First-principles data

Compound & Symmetry & Method & Compression modulus [GPa] \\
\hline
Cd4ZnS4Se & R3m & Stillinger-Weber (force field) & 64 \\
Mg$_{2}$IrZn$_{2}$ & C2/c, #15 & GGA-PBEsol & 94 \\
BaCu$_{2}$Si & Pmmn, #59 & GGA-PBEsol & 62 \\
Hf4ZrC5 & I4/m & MACE-MPA-0 (machine-learned potential) & 284 \\
CsAlTe$_{2}$ & I4/mcm, #140 & PET-MAD-S 1.6 (machine-learned potential) & 19 \\
Cs2Sr4BiSbO10 & C2/m & GGA-PBEsol & 90 \\
Ti4TaRu3Al2 & P4mm & GGA-PBEsol & 168 \\
NiCuAl & Cmcm, #63 & GGA-PBEsol & 169 \\
CrMn$_{3}$Ni$_{2}$ & Amm2, #38 & MACE-MPA-0 (machine-learned potential) & 83 \\
Zr$_{5}$Se$_{3}$S & Cm, #8 & MACE-MPA-0 (machine-learned potential) & 82 \\
Sr2Au2Sb & P4/mbm & PET-MAD-S 1.6 (machine-learned potential) & 46 \\
Sc2Zn3Al & P63/mmc & MACE-MPA-0 (machine-learned potential) & 77 \\
ordered Sc$_{3}$Te$_{0.5}$Se$_{0.5}$ & Amm2, #38 & GGA-PBEsol & 73 \\
ordered Rb$_{0.5}$K$_{0.5}$N$_{3}$ & I422, #97 & DFT-LDA & 34 \\
BaPtAuBi$_{2}$ & P2$_{1}$/m, #11 & PET-OMAD-S (machine-learned potential) & 69 \\
Zr$_{2}$Pt$_{2}$SiGe & Pmn2$_{1}$, #31 & PET-OMat-S (machine-learned potential) & 172 \\